Task: estimate the harmonic transition-state theory on r2SCAN+rVV10//rev-vdW-DF2 result for Ir(CH2CHCH2)(CO)3* → Ir(CH2CHCH2)(CO)2* + CO* on NH/Ir(111) (NH precoverage = 5.6 nm⁻²) (1.61 nm² surface supercell) (remark: the same calculation in rev-vdW-DF2 missed its lab check on clean surfaces' barriers; the layer has a lower arrangement that the search missed; the layer rearranges into a higher form than its reference, and a lower one may exist; the search may have missed a lower arrangement of the layer; may be too fast, as any rise to the separated fragments isn't counted).
Answer: log10(reaction probability per collision from the gas) at 300 °C, site blocking by the layer ignored 0.0

Q: What does harmonic transition-state theory on r2SCAN+rVV10//rev-vdW-DF2 give for the reaction Rh(C2H4)2(Cp)* → Rh(C2H4)(Cp)* + C2H4* on Rh(211) precovered with 1.7 (Cp) per nm² (1.78 nm² surface supercell) (remark: the same calculation in rev-vdW-DF2 missed its lab check on clean surfaces' barriers; the layer rearranges into a higher form than its reference, and a lower one may exist; the search may have missed a lower arrangement of the layer; the slab's lower magnetic state isn't used; may be too fast, as any rise to the separated fragments isn't counted)?
A: The log10(reaction probability per collision from the gas) at 300 °C, site blocking by the layer ignored is 0.0.

Task: estimate the harmonic transition-state theory on rev-vdW-DF2 result for HCOOH* → HCO* + OH* on (CH3)3CN/Mo(110) ((CH3)3CN precoverage = 2.9 nm⁻²) (1.75 nm² surface supercell) (remark: this method missed its lab check on clean surfaces' barriers; any barrier to entering the layer is left out).
Answer: log10(reaction probability per collision from the gas) at 300 °C, site blocking by the layer ignored 0.0

Task: estimate the harmonic transition-state theory on r2SCAN+rVV10//rev-vdW-DF2 result for the dissociation of adsorbed Ru(CH2CHCHCH2)(CO)3 into adsorbed Ru(CH2CHCHCH)(CO)3 and H on H-precovered Ru(0001) (10.1 H atoms per nm²) (1.59 nm² surface supercell) (remark: the same calculation in rev-vdW-DF2 missed its lab check on clean surfaces' barriers; the search may have missed a lower arrangement of the layer; may be too fast, as any rise to the separated fragments isn't counted).
Answer: log10(reaction probability per collision from the gas) at 300 °C, site blocking by the layer ignored 0.0